scalar-relativistic r²SCAN predicts that the chlorine–germanium neutral-atom pair in isolation (putative electronic ground state) has a highest occupied orbital energy (1.8 Å apart) of -3.68 eV and a highest occupied orbital energy (2 Å apart) of -4.10 eV.